[r2SCAN + harmonic transition-state theory] near-interface oxygen vacancy at Al2O3/4H-SiC(0001), 3.4 Å into the amorphous Al2O3 from interface 1, the Si face, (0001), of 4H-SiC against Al2O3, total charge +1, reaction: H in the O vacancy → the vacancy + H on a nearby anion (remark: one path at one site in one model; may include a change elsewhere in the stack; more than one step, with one saddle converged; the products have a lower arrangement; only H's modes are counted; no tunnelling; not checked against measurements): k_r,H/k_r,D at 125 °C = 5.1, k_r,H/k_r,D at 400 °C = 2.7